First-principles data

Compound  Space group  Method  Formation energy per atom [eV per atom]  expt.
triclinic calcium pyrovanadate (Ca2V2O7)  No. 2  r2SCAN+U  -2.91  -
Cs3VTe3S  Pnma  r2SCAN+rVV10  -1.12  -
rhombohedral Ga2As2HBr  No. 160  r2SCAN+rVV10  -0.43  -
tetragonal NiLa2N2  No. 139  DFT-r2SCAN  -1.25  -
orthorhombic GaDySb2  No. 20  r2SCAN+rVV10  -0.71  -
Cu13Mg6Co3RhSb3O26  C2  r2SCAN+U  -1.51  -
hexagonal Al3BC  No. 194  DFT-r2SCAN  0.14  -
monoclinic GaCa4LiAs4  No. 4  DFT-r2SCAN  -1.21  -
cubic Mg13Dy3  No. 221  DFT-PBEsol  -0.05  -
rhombohedral CoZn5Cu4S10  No. 160  DFT-r2SCAN  -0.63  -
cubic Ni2ScGe  No. 225  DFT-r2SCAN  -0.54  -
orthorhombic ZnPr2Ge4  No. 62  DFT-r2SCAN  -0.65  -
rhombohedral Pd3BH  No. 161  DFT-r2SCAN  -0.19  -
BaY2S4  Pnma  HSEsol  -2.44  -
PbPdO2  I4/mmm  DFT-r2SCAN  -0.89  -
orthorhombic HgMg2As2  No. 73  r2SCAN+rVV10  -0.42  -
La4Ni3O10  Cmce  DFT-r2SCAN  -2.69  -
hexagonal MoTi3C4  No. 194  DFT-r2SCAN  -0.82  -
tetragonal Nb3TiAg8Sr3O13  No. 129  r2SCAN+rVV10  -2.24  -
rhombohedral Sb4Te3  No. 166  rev-vdW-DF2  -0.08  -
cubic Ir4Sc3Lu  No. 229  DFT-r2SCAN  -1.07  -
triclinic Cr19NdO48  No. 1  r2SCAN+U  -1.89  -
LiMg4Pd4GeSb3  R3m  r2SCAN+rVV10  -0.62  -
tetragonal Cu2BaSiTe4  No. 121  r2SCAN+rVV10  -0.52  -
orthorhombic Y2SbTe4  No. 63  optB86b-vdW  -1.05  -
KNa3Mg2Si2S8  P422  r2SCAN+rVV10  -1.25  -
hexagonal GaZn2Ni  No. 194  DFT-r2SCAN  -0.23  -
hexagonal mercuric oxide  -  r2SCAN+D4  -0.43  formation enthalpy = -21.4 kcal/mol (hexagonal, 298 K)
cubic NbLuRa2O6  No. 225  PBE0  -3.16  -
AlCrF6  P312  r2SCAN+U  -3.42  -
orthorhombic InCsO2  No. 33  r2SCAN+rVV10  -1.72  -
rhombohedral La2Sr3Ge2S4  No. 166  r2SCAN+rVV10  -2.01  -